Calculated properties

r2SCAN run on monoclinic CaO8P2Si (#12) finished: ε_inf = 2.75, refractive index = 1.66, n_max − n_min = 0.014, reflectance R (hν < Eg) = 0.062, optical polarizability = 11.6 Å³ per formula unit, highest polar longitudinal optical phonon frequency = 1269 cm⁻¹
r2SCAN run on half-Heusler BiNiTm, 600 K finished: frequency at 50% cumulative lattice thermal conductivity for 100 nm grains = 73 cm⁻¹, frequency at 90% cumulative lattice thermal conductivity for 100 nm grains = 120 cm⁻¹
HSE06 with spin–orbit coupling run on wurtzite SZn (#186), p-type conduction finished: absolute Seebeck coefficient S(T = 600 K) at doping level N = 1e+21 cm⁻³ = 114 uV/K
PBEsol with spin–orbit coupling run on tetragonal PtSi3Sr (#107) finished: Tc with μ* = 0.10 = 1.2 K, Tc with μ* = 0.16 = 0.21 K
r2SCAN run on triclinic O6OsSr3 (#2) finished: cell volume per atom = 14.7 Å³ per atom
r2SCAN run on monoclinic NaP2 (#12), 600 K finished: 3rd-order/2nd-order force ratio in percent for thermal displacements with classical statistics = 25, 4ph percentage of the scattering rate of heat-carrying modes = 37, percent of lattice heat conduction due to interband phonon tunneling = 17
r2SCAN run on monoclinic BaGe2HfO7 (#5), 300 K finished: frequency at 50% cumulative lattice thermal conductivity for 100 nm grains = 75 cm⁻¹, frequency at 90% cumulative lattice thermal conductivity for 100 nm grains = 235 cm⁻¹
r²SCAN with spin–orbit coupling run on rhombohedral LiNbO2 (#160), p-type conduction finished: absolute Seebeck coefficient S(T = 300 K) at doping level N = 1e+18 cm⁻³ = 457 uV/K, absolute Seebeck coefficient S(T = 300 K) at doping level N = 1e+19 cm⁻³ = 263 uV/K, absolute Seebeck coefficient S(T = 300 K) at doping level N = 1e+20 cm⁻³ = 99 uV/K, absolute Seebeck coefficient S(T = 300 K) at doping level N = 1e+21 cm⁻³ = 27 uV/K
r2SCAN run on tetragonal NbPd6Zn (#123) finished: Drude plasma frequency in the a direction = 3.8 eV, c-axis plasma frequency = 2.6 eV
r2SCAN run on monoclinic Mo2O9Zn3 (#11) finished: vib. free energy (50 K) = 66 meV/atom, vib. free energy (100 K) = 63 meV/atom, vib. free energy (200 K) = 51 meV/atom, vib. free energy (298 K) = 31 meV/atom, vib. free energy (600 K) = -68 meV/atom, vib. free energy (1000 K) = -253 meV/atom
r²SCAN+U and HSE06 run on triclinic GeNiO2 (#1) (remark: signs depend on the cell's orientation) finished: piezoelectric coefficient e31 = -0.52 C/m2, piezoelectric coefficient e32 = -1.74 C/m2, piezoelectric coefficient e33 = -1.72 C/m2, piezoelectric coefficient e34 = -0.61 C/m2, piezoelectric coefficient e35 = -0.60 C/m2, piezoelectric coefficient e36 = -0.03 C/m2
r²SCAN with spin–orbit coupling run on tetragonal PbSe2 (#140) (remark: The undoped crystal's own electrons and holes change the coefficient by 10 μV/K or more up to 10²⁰ per cm³ at 300 K, up to 10²⁰ at 600 K and up to 10²⁰ at 900 K, and the second set's often at heavier doping and lower temperature too. Those values, of which some even have their sign reversed, hang on the overlap, and on giving electrons and holes the same relaxation time. r2SCAN can close a real gap. HSE06 gives these bands no gap) finished: intrinsic carrier conc. (T = 300 K) = 2.5e+19 per cm³, intrinsic carrier conc. (T = 600 K) = 4.3e+19 per cm³, intrinsic carrier conc. (T = 900 K) = 7.1e+19 per cm³